DFT-PBE run on CsNbBr6 (cesium niobium bromide) [R-3] finished: density = 3.77 g/cm³, energy above competing phases = -30 meV/atom, cohesive energy = 3.15 eV/atom
DFT-r2SCAN run on Gd2MnFeC4 [Pmc21] finished: density = 8.19 g/cm³, energy above competing phases = 305 meV/atom, cohesive energy = 5.78 eV/atom, states at Fermi level = 0.35 per eV per atom
r2SCAN+U run on CaFeVO5 [C2/c] finished: density = 3.82 g/cm³, energy above competing phases = 33 meV/atom
r2SCAN+rVV10 run on Ba3Gd2Th5As10 (barium gadolinium thorium arsenide) [P-3m1] finished: density = 7.51 g/cm³, energy above competing phases = 7 meV/atom, cohesive energy = 5.51 eV/atom, states at Fermi level = 0.23 per eV per atom
DFT-PBE run on Na3Te [Pm-3m] finished: density = 2.84 g/cm³, energy above competing phases = 173 meV/atom, cohesive energy = 1.95 eV/atom, states at Fermi level = 0.68 per eV per atom
DFT-r2SCAN run on Gd2CuAgGe2 (gadolinium copper silver germanide) [Pmn21] finished: density = 8.53 g/cm³, cohesive energy = 4.43 eV/atom, states at Fermi level = 0.123 per eV per atom
r2SCAN+U run on Li2Mo3F12 (lithium molybdenum fluoride) [P21/c] finished: density = 4.02 g/cm³
DFT-PBEsol run on LaHgGa [P63/mmc] finished: density = 9.29 g/cm³, states at Fermi level = 0.87 per eV per atom
r2SCAN+rVV10 run on CsNbN2 [I-42d] finished: density = 5.06 g/cm³, energy above competing phases = -226 meV/atom, cohesive energy = 5.34 eV/atom
DFT-r2SCAN run on CaFe2Ge2 (calcium iron germanide) [C2/m] finished: density = 5.75 g/cm³, cohesive energy = 4.14 eV/atom, states at Fermi level = 0.457 per eV per atom
DFT-r2SCAN run on CsTa(BO3)2 [I41/amd] finished: density = 4.60 g/cm³, energy above competing phases = 78 meV/atom, cohesive energy = 6.52 eV/atom
DFT-r2SCAN run on Fe3NiSi4 (iron nickel silicide) [R3] finished: density = 6.50 g/cm³, energy above competing phases = -16 meV/atom, cohesive energy = 5.01 eV/atom, states at Fermi level = 0.18 per eV per atom
DFT-r2SCAN run on BaC2O5 [P2/c] finished: density = 3.52 g/cm³, energy above competing phases = 75 meV/atom, cohesive energy = 5.90 eV/atom
r2SCAN+rVV10 run on V2O3H(OH)2 [C2/m] finished: density = 3.70 g/cm³, energy above competing phases = 27 meV/atom, cohesive energy = 5.07 eV/atom, states at Fermi level = 0.31 per eV per atom; vs expt.: density = 3.53 g/cm³ (häggite, from X-ray cell)
r2SCAN+rVV10 run on CaBiO2Cl [Pnma], spin polarisation off finished: density = 5.30 g/cm³, cohesive energy = 4.60 eV/atom
DFT-r2SCAN run on AuIn5Bi [I4mm] finished: density = 8.53 g/cm³, energy above competing phases = 66 meV/atom, cohesive energy = 2.62 eV/atom, states at Fermi level = 0.45 per eV per atom
DFT-r2SCAN run on FeV2S4 (iron vanadium sulfide) [C2/m] finished: density = 4.08 g/cm³, cohesive energy = 4.71 eV/atom, states at Fermi level = 0.18 per eV per atom
r2SCAN+rVV10 run on KTaN2 (potassium tantalum nitride) [I-42d] finished: density = 5.70 g/cm³, cohesive energy = 5.84 eV/atom
r2SCAN+rVV10 run on Co4S15 (cobalt sulfide) [Pm] finished: density = 3.30 g/cm³, energy above competing phases = 30 meV/atom, cohesive energy = 3.77 eV/atom
DFT-r2SCAN run on CeOs4B4 (cerium osmium boride) [P42/n] finished: density = 13.76 g/cm³, energy above competing phases = -52 meV/atom, cohesive energy = 7.27 eV/atom, states at Fermi level = 0.07 per eV per atom
DFT-r2SCAN run on RbCoS2 (rubidium cobalt sulfide) [I-42d] finished: density = 3.60 g/cm³, energy above competing phases = 59 meV/atom, cohesive energy = 3.63 eV/atom, states at Fermi level = 0.16 per eV per atom
r2SCAN+rVV10 run on LaSbTe [P4/nmm] finished: density = 6.89 g/cm³, energy above competing phases = 13 meV/atom, cohesive energy = 4.64 eV/atom, states at Fermi level = 0.15 per eV per atom
r2SCAN+U+rVV10 run on CsCrCl3 [Cc] finished: density = 3.63 g/cm³, energy above competing phases = -30 meV/atom
DFT-PBE run on KLaGeS4 [P21] finished: density = 3.21 g/cm³, energy above competing phases = -30 meV/atom, cohesive energy = 4.33 eV/atom